## a-InGaO (In:Ga = 2:1), Ga atom (bonded to 4 O at 1.83 to 1.87 Å), quenched sample no. 8, free of defects
r2SCAN with semicore states results
remark: such values missed their lab check; a learned potential made the glass
C_Q(⁷¹Ga): 16.0 MHz

## a-InGaO (In:Ga = 1:5), Ga atom (with a share of the trapped electrons; neighbours O at 1.92, 1.95 and 1.96 Å; H at 2.03 Å; nearest metal Ga at 2.38 Å; 1.36 Å from the defect) at an O vacancy holding one H (charge -1; as H on metal; the missing O was bonded to 3 Ga; nearest metals Ga at 1.4 Å, Ga at 1.9 Å, Ga at 2.0 Å, Ga at 3.2 Å and Ga at 3.5 Å)
HSE06 on r2SCAN geometries results
remark: such values missed their lab check; a learned potential made the glass; metals trap two of the electrons, and in HSE06 such forms are almost never as stable as charge +1
C_Q(⁷¹Ga): -26.3 MHz
EFG asymmetry parameter η: 0.25

## amorphous InGaZnO_x (In/Ga/Zn molar ratio 3/2/1), Ga atom (bonded to 5 O at 1.92 to 1.95 Å), quenched sample no. 3, free of defects
r2SCAN with semicore states results
remark: such values missed their lab check; a learned potential made the glass
C_Q(⁷¹Ga): 14.2 MHz

## a-InGaO (In:Ga = 1:2), Ga atom (bonded to 4 O at 1.84 to 1.90 Å), quenched sample no. 7, free of defects
r2SCAN with semicore states results
remark: such values missed their lab check; a learned potential made the glass
C_Q(⁷¹Ga): -17.0 MHz